| Crystal | Symmetry | Method | r2SCAN Sommerfeld coefficient [mJ/(mol K²)] |
|---|---|---|---|
| LiRuGe | Cmcm | r²SCAN with the coupling to phonons | 2.56 |
| NbHf₅C₆ | C2/m | r²SCAN with the coupling to phonons | 6.16 |
| Mo3C2 | R-3c | r²SCAN with the coupling to phonons | 25.41 |